| compound | space group | case | theory | remark | result |
|---|---|---|---|---|---|
| amorphous In-Ga-Zn oxide (In:Ga:Zn = 4:1:1) | - | O atom (neighbours In at 2.03 Å (which has 4 O), Zn at 2.07 Å (5 O), In at 2.08 Å (5 O); 2.81 Å from the defect) at an O vacancy (charge 0; the missing O was bonded to 4 In; nearest metals In at 2.0 Å, In at 2.1 Å, In at 2.5 Å, In at 2.7 Å and Ga at 3.4 Å), 1 eV broadening, energy scale calibrated to ZnO's measured peak | LAK with a full core hole on r2SCAN geometries | not checked against measurements; a learned potential made the glass | O K-edge XANES peak height (absolute cross section, peak 1 of 3) 0.88 Mb; σ_peak (O K-edge, 2nd of 3 peaks) 0.43 Mb; O K-edge XANES intensity at the top of peak 3 of 3 (as a cross section) 0.50 Mb |
| bare monoclinic HfO2(-111) | - | surface Hf atom (bonded to 5 O, and to Cl of the adsorbate; 0.7 Å below the adsorbate-free surface's top heavy atom) beside the adsorbed product of the step SiCl3* → SiCl2* + Cl* (earlier: Si2Cl6 dissociates at its bond to SiCl3; SiCl3 = trichlorosilyl), coverage 0.76 per nm² | PBEsol ΔSCF on r2SCAN+rVV10 geometries | its lab check passed, but had no case like this; the product may have lower forms; less sure for a transition metal in a compound | Hf 4f7/2 CLS relative to the substrate component -0.14 eV |
| aqueous [Zr(P2O7)(H2O)6] | - | square antiprismatic, singlet, ligand bound by 2 phosphoryl O; ligand, in any protonation state: pyrophosphate | ωB97M-V/SMD//B3LYP-D4 with no outer waters | - | minimum Zr–O(phosphoryl) Wiberg bond order 0.69; maximum Wiberg bond index between Zr and ligand phosphoryl O 0.70; smallest WBI between Zr and a coordinated water molecule 0.33; largest Zr–water Wiberg bond order 0.39 |
| Ru(0001), with a full layer of H in fcc hollows | - | Al atom (bonded to C and 2 Cl, and to Ru of the surface) of intact adsorbed AlMeCl2, coverage 0.99 per nm² | r2SCAN ΔSCF on r2SCAN+rVV10 geometries | its lab check passed, but had no case like this; its calibration, in a metal, may not carry over | E_B(Al 2p3/2) (E_F = 0, calibrated to one experimental line) 73.23 eV |
| alpha-Al2O3 | - | gold replacing aluminum, charge -1, spin 1/2, about C1 symmetry, nucleus: Al with 6 O at 1.84 to 2.01 Å, 2.86 Å from the atom with the most spin | DD-PBE0 on HSE06 geometries | the isotropic part lacks core polarization | isotropic ²⁷Al HFCC -6.08 MHz; axial part b of the aluminum-27 hyperfine interaction (A∥ = A_iso + 2b) 0.51 MHz |
| ordered Hf0.5Zr0.5O2 | Pc, monoclinic | lanthanum replacing zirconium adjacent to scandium replacing hafnium, polar orthorhombic phase, Hf and Zr in alternate (001) planes, charge -1, spin 1/2, about C1 symmetry, nucleus: Sc with 7 O at 2.03 to 2.40 Å, part of the defect, 2.09 Å from the atom with the most spin | PBEsol on HSE06 geometries | this charge is never the stable one | N↑ − N↓ in the atom's Voronoi cell -0.006 electrons |
| amorphous indium-gallium oxide (2:1 In:Ga) | - | In atom (bonded to 6 O at 2.13 to 2.25 Å) (the higher in coupling of 2 such), pristine structure from quench run 4 | HSE06 on r2SCAN geometries | such values missed their lab check, which had only other elements; a learned potential made the glass; the sign means little, as η is near 1 | ¹¹⁵In quadrupolar coupling constant C_Q 64 MHz |
| Si0.5Ge0.5(100)-p(2×2) buckled dimers + 8.2 Cl/nm² (adsorbed on the bare surface) | - | 1.23 nm² surface cell | r2SCAN+rVV10 | a rebuilt layer, which a real surface needn't reach; one random arrangement of the alloy | mean QTAIM (Bader) atomic charge in the starting surface, surface Si subsequently bonded to 1 added Cl 0.06 e; mean net atomic charge (Bader) after modification, surface Si with 1 added Cl neighbors 0.78 e; ⟨d⟩ before modification (intact back bonds to Ge and Si, surface Si receiving 1 added Cl) 2.370 Å; ⟨d⟩ after modification (intact back bonds to Ge and Si, surface Si with 1 added Cl) 2.404 Å |